Simulation summary

hexagonal Ta$_{2}$WN$_{3}$ [P$\bar{6}$2c], constrained to the Ta$_{2}$NbN$_{3}$ lattice by hybrid DFT (HSE06) -> lowest optical phonon frequency at Γ (imaginary shown as negative) 109.8 cm⁻¹
trigonal LaAu$_{2}$AgZn$_{2}$ [P$\bar{3}$m1], constrained to the SrAu$_{2}$AgZn$_{2}$ lattice by HSEsol -> calculated bandgap energy 0.0 eV